HgI2, nanosheet by SG4 -> ionization energy 6.32 eV
SrCuInS3 (001) surface in P21/m, No. 11, 8.1 Å thick film by PBEsol -> ionization energy 4.81 eV
Sc2Te3 in P21/m, (010) surface, 8.1 Å film by HSE12s -> ionization energy 5.92 eV
BaMoO4 (100) surface in P21/m, No. 11, 13.8 Å thick film by HSE06 -> ionization energy 7.18 eV
InClBr2 in P1, No. 1, nanosheet, 2 monolayers by r²SCAN+D3(BJ) -> ionization energy 7.73 eV
Rb2MgHF3, slab model of the (100) surface, film thickness ca. 10 Å, Miller indices {100} in the underlying tetragonal lattice, K substitution at the outermost Rb positions by SOGGA -> ionization energy 4.78 eV
Ti2N2O (010) surface in Cmc21, No. 36, 6.0 Å thick film by r2SCAN -> ionization energy 5.03 eV
BeHgS2 (110) surface in I-42d, No. 122, 7.7 Å thick film by PBEsol+D3(BJ) -> ionization energy 6.13 eV
BeAg2SnS4 in I-4, (100) surface, 8.4 Å film by r²SCAN+D3(BJ) -> ionization energy 5.36 eV
InAl2P3 (010) surface in Cc, No. 9, 11.9 Å thick film by r2SCAN -> ionization energy 5.76 eV
PtSe2 in R-3m, No. 166, nanosheet, number of layers: 1 by HSE06 -> ionization energy 6.02 eV
AuCoF6 in P-1, No. 2, nanosheet, number of layers: 1 by r²SCAN+rVV10 -> ionization energy 8.71 eV
Ca2SnTe3 in Immm, (010) surface, 9.5 Å film by LDA -> ionization energy 4.92 eV
Ag2GaBO4 (100) surface in I-4, No. 82, 7.3 Å thick film by r²SCAN+rVV10 -> ionization energy 5.78 eV
Mg2VI6 in C2/m, No. 12, nanosheet, number of layers: 1 by LDA -> ionization energy 4.54 eV
Cd2ZnSe3 (10-10) surface in P31m, No. 157, 6.3 Å thick film by PBEsol -> ionization energy 5.93 eV
SrRhO6I (11-20) surface in P312, No. 149, 10.4 Å thick film by HISS+SOC -> ionization energy 7.45 eV
CaLaAgSe3 in P21/m, (010) surface, 8.3 Å film by PBEsol (remark: doubtful: this method may have relaxed the cell to another structure than the given one) -> ionization energy 5.50 eV
Al5P2AsSb2 (100) surface in Imm2, No. 44, 8.2 Å thick film by HSE06 -> ionization energy 5.75 eV
Ba2TiS3Se (010) surface in Immm, No. 71, 4.9 Å thick film by HISS -> ionization energy 5.37 eV
Cd2Zn3S3Se2 (11-20) surface in R3m, No. 160, 6.0 Å thick film by r2SCAN -> ionization energy 6.07 eV
SrPtO3 (11-20) surface in R-3, No. 148, 11.1 Å thick film by PBEsol -> ionization energy 4.59 eV
BaTa2O6 (11-20) surface in P-31m, No. 162, 10.7 Å thick film by PBEsol -> ionization energy 7.14 eV
K2Pt (311) surface in Fm-3m, No. 225, 11.3 Å thick film by r2SCAN -> ionization energy 2.82 eV
GaAlN2 (010) surface in Cm, No. 8, 7.9 Å thick film by r2SCAN -> ionization energy 5.91 eV
cubic Rb3Bi (110) surface, 12.6 Å thick film by r2SCAN -> ionization energy 2.43 eV
RbAg2Cl3, slab model of the (010) surface, roughly 8 angstroms thick, using the ordered phase's crystallographic axes, outermost silver atoms replaced by copper by r2SCAN -> ionization energy 4.21 eV
Ba4P2O (110) surface in Cmce, No. 64, 6.5 Å thick film by HISS+SOC -> ionization energy 2.83 eV
ScTiTaO6 (100) surface in P42nm, No. 102, 7.1 Å thick film by HSE06 -> ionization energy 8.89 eV
Pt5Se9Te in Cm, sheet, 2 layers by BEEF-vdW (remark: doubtful) -> ionization energy 5.32 eV
BaAuSbTe3 in P21/m, (010) surface, 8.9 Å film by r2SCAN -> ionization energy 4.50 eV
orthorhombic antiperovskite Ba3SiO (001) surface, 11.1 Å thick film by SG4 -> ionization energy 1.61 eV